Crystal & Symmetry & Case & Functional & Remark & Result \\
\hline
amorphous Al2O3 with 7.2 OH per nm² & - & reaction O-H* + MoO2Cl2 → O-MoO2Cl* + HCl at a full inhibitor layer of 1,2-ethanedithiol (bound by ethanedithiol + OH* → C2H5S2* + H2O; 2.7 per nm²), 1.11 nm² cell, gas at 10 Pa & transition-state theory on ωB97M-V//r2SCAN+rVV10 & not checked against measurements; one patch of a glass that a learned potential made; the slab has a lower form; with estimated vibrations & base-10 logarithm of the per-site net rate in s⁻¹ at 250 °C, assuming no competing reactions -9.4; base-10 logarithm of the per-site net rate in s⁻¹ at 400 °C, assuming no competing reactions -7.7; base-10 logarithm of the per-site net rate in s⁻¹ at 550 °C, assuming no competing reactions -6.5 \\
Si & Fd-3m & cleavage through a sheet of interstitial H in the (111) plane, 3.9 H per nm² or 1 per 2 primitive cells of the plane, neutral cell, cut between atomic planes 2.36 Å apart & DFT (r2SCAN) & on a k-mesh that may miss the band edges & calculated band gap at a rigid opening of 0.25 Å 0.00 eV; calculated band gap at a rigid opening of 0.45 Å 0.00 eV; calculated band gap at a rigid opening of 0.65 Å 0.00 eV; calculated band gap at a rigid opening of 0.9 Å 0.00 eV; calculated band gap at a rigid opening of 1.4 Å 0.00 eV; calculated band gap at a rigid opening of 2.2 Å 0.12 eV \\
h-BN-like AlN with 12.5% B substitution on the cation sublattice, layers constrained to be planar & - & cell and ions relaxed to zero stress, single Al42B6N48 SQS cell & DFT (PBEsol) & not checked against measurements & a-axis lattice parameter 3.168 Å; unit-cell parameter c 4.393 Å \\
gas-phase dissociative ionization e⁻ + InEt2(hmds) → InEt2⁺ + hmds + 2 e⁻ & - & hmds: bis(trimethylsilyl)amido & B2GP-PLYP-D3(BJ)//ωB97X-D3(BJ) & not checked against measurements & thermodynamic threshold (T = 0 K) 9.44 eV \\